Simulation summary

Ag2HgS2Se2Sn (C2, #5), S-site Br (Br_S), 1 of 8 replaced / DFT (PBEsol) / substitution energy 0.08 eV